compound, symmetry, method, result
monoclinic LiAg5Cl6 (lithium silver chloride), "C2/m, No. 12", r2SCAN, density of states effective mass for electrons 0.32 m0; CB effective density of states at room temperature 4.5e+18 per cm³; energy separation to the next conduction band 2.72 eV; m_h 1.5 m0; hole DOS effective mass 4.2 m0; 300 K effective density of valence-band states N_V 2.2e+20 per cm³
monoclinic Ca4FeO5 (calcium iron oxide), "C2/m, No. 12", r²SCAN+U, density of states effective mass for electrons 1.5 m0; CB effective density of states at room temperature 4.5e+19 per cm³; splitting between the lowest CB and the next like-spin CB 0.25 eV; m_h 35 m0; hole DOS effective mass 18 m0; 300 K effective density of valence-band states N_V 2e+21 per cm³